First-principles data

SrCaIrPtSn$_{4}$ (Amm2), ε$_{biax}$ = +1% in the (001) plane
functional: r²SCAN
average volume per atom: 24 Å^3/atom